MgSc2Hf (R-3m), (11-20) slab, 11.1 Å slab
functional: optPBE-vdW
work function: 3.4 eV

AuAg2InSn (Fmm2)
functional: DFT (r2SCAN)
lattice parameter along the a axis: 4.862 Å
unit cell dimension b: 4.852 Å
c-axis lattice parameter: 17.70 Å
theoretical density: 10.28 g/cm3
average nearest-neighbor distance: 2.897 Å
mean In–neighbor distance (10 nearest neighbors): 3.227 Å

Li2PdBr6 (P-31m), ultrathin sheet, thickness 1 layer
functional: r²SCAN+D3(BJ)
formation energy per atom: -1.1 eV/atom

Cr4AlTe8 (F-43m), (001) slab, 11.1 Å slab
functional: HISS
computed E_gap: 0.0 eV

LaYPd2 (P4/mmm), Ni substituting for Pd, 1 in 16
functional: DFT (r2SCAN)
density of electronic states g(E) within roughly 0.4 eV on either side of the Fermi level: 0.735 states/eV per atom

Ti3Ag4 (I4/mmm)
functional: DFT (PBEsol)
V/N: 16 Å3/atom

MnFe2Pt2Ni (P2/m), Ag_{Pt}, 1 out of 16
functional: SOGGA11
density of electronic states g(E) within roughly 0.4 eV on either side of the Fermi level: 1.053 states/eV per atom
net spin magnetic moment per cell: 0.005 Bohr magnetons
largest atomic spin magnetic moment: 3.604 Bohr magnetons

ordered PtS1.25Te0.75 (Pm), ultrathin sheet, thickness 1 layer
functional: TASK
remark: doubtful
ionisation energy: 5.0 eV

Hf2TaS3Se3 (P3m1), S_{Hf}^0 (site 1 of 2), simulation box of 36 atoms
functional: v2-sregTM
density of electronic states g(E) within roughly 0.4 eV on either side of the Fermi level: 0.254 states/eV per atom

monoclinic barium carbonate, B_{C}, 1 out of 8
functional: WC
net spin magnetic moment per cell: 1 Bohr magnetons
largest atomic spin magnetic moment: 0.429 Bohr magnetons

W6PCl17 (Imm2), neutral Cl interstitial, 24-atom cell, from the pure elements
functional: r²SCAN+D3(BJ)
defect formation energy: 1.2 eV

ordered Mg0.125Zn0.875S0.875Se0.125 (P3m1), Va_{Zn}^0 (site 2 of 7), simulation box of 48 atoms
functional: DFT (r2SCAN)
remark: doubtful: the moment doesn't fit the electron count, so bands are partly filled on this k-mesh
net spin magnetic moment per cell: 0.953 Bohr magnetons
largest atomic spin magnetic moment: 0.213 Bohr magnetons

In4Ga2Se5S (P3m1), Ga_{In}^0 (site 1 of 4), simulation box of 36 atoms
functional: HSE06+D3(BJ)
computed width of the largest electronic gap close to EF: 1.252 eV
computed energy gap between occupied and unoccupied states: 1.252 eV

ZrIn2Ga (I4/mmm)
functional: DFT (PBEsol)
density of electronic states g(E) within roughly 0.4 eV on either side of the Fermi level: 0.324 states/eV per atom

Ca2AlGeP (P2_1/m), Hg_{Al}, 25% Hg doping
functional: DFT (LDA)
computed energy gap between occupied and unoccupied states: 0.000 eV

InAlBP3 (P3m1)
functional: HISS
computed width of the largest electronic gap close to EF: 1.247 eV
computed energy gap between occupied and unoccupied states: 1.247 eV

NbTeS (Cm)
functional: SCAN+rVV10
density of electronic states g(E) within roughly 0.4 eV on either side of the Fermi level: 0.817 states/eV per atom

Ba2Au3Sn4Ge (P-4m2), Va_{Au}^0 (4-fold site), relative to the pure elements, supercell of 30 atoms
functional: SevenNet-0 (machine-learned potential)
defect formation energy: 0.7 eV

Zr2V3Ru (P63/mmc)
functional: hybrid DFT (HSE06)
density of electronic states g(E) within roughly 0.4 eV on either side of the Fermi level: 0.670 states/eV per atom

Ca2PbI6 (P-31m), Va_{I}^0, simulation box of 27 atoms
functional: DFT (LDA)
net spin magnetic moment per cell: 1 Bohr magnetons
largest atomic spin magnetic moment: 0.507 Bohr magnetons

Ta3Al2C (P4_132)
functional: MS-B86bl
computed energy gap between occupied and unoccupied states: 0.000 eV

HfPtS4 (C2/m), sheet, 2 layers
functional: r²SCAN+D3(BJ)
ionisation energy: 6.3 eV

MnAl5 (P6322)
functional: DFT (PBEsol)
lattice parameter along the a axis: 4.758 Å
c-axis lattice parameter: 8.675 Å

Zr2NiZn3, slab cut parallel to the (10-10) plane, thickness ≈ 9 Å, indices referred to the ordered cell
functional: DFT (r2SCAN)
density of electronic states g(E) within roughly 0.2 eV on either side of the Fermi level: 0.638 states/eV per atom
spin polarisation of the electronic states near the Fermi level: 4.84 %
largest atomic spin magnetic moment: 0.751 Bohr magnetons

TaSeTe (P3m1), ultrathin sheet, 2 monolayers
functional: r²SCAN+D3(BJ)
density of electronic states g(E) within roughly 0.2 eV on either side of the Fermi level: 0.641 states/eV per atom

TaNb2WCo12 (P3m1), Zr substituting for Nb (site 1 of 2), 1 in 6
functional: DFT (r2SCAN)
lattice parameter along the a axis: 5.109 Å
c-axis lattice parameter: 8.215 Å
mean dopant-site bond length (CN = 12): 2.606 Å
volume change per atom: 0.568 %

Zr4TaN4 (I4/m), neutral Ta vacancy, 36-atom cell, from the pure elements
functional: MACE-MPA-0 (machine-learned potential)
defect formation energy: 2.1 eV

La5FeAg2 (Pbam)
functional: DFT (PBEsol)
lattice parameter along the a axis: 9.053 Å
unit cell dimension b: 12.17 Å
c-axis lattice parameter: 4.090 Å
theoretical density: 7.121 g/cm3
average nearest-neighbor distance: 2.829 Å
shortest interatomic distance: 2.666 Å

LiAuBr2 (R-3m)
functional: PET-OMat-S (machine-learned potential)
V/N: 28 Å3/atom

Ti2NbCo (P4/mmm), (110) slab, 4.2 Å slab
functional: DFT (r2SCAN)
average nearest-neighbor distance: 2.438 Å
slab thickness between the outermost nuclei: 2.249 Å
shortest interatomic distance: 2.358 Å

WS2O (P4/mmm)
functional: TPSS
remark: doubtful: it includes the strain energy of another functional's geometry
E_mix (ref. WO3 and WS3, both Pm-3m): 8.438 meV per atom

TiNb2Ru4Al (R-3m), Hg_{Al}, 1 out of 4
functional: N12
density of electronic states g(E) within roughly 0.4 eV on either side of the Fermi level: 0.676 states/eV per atom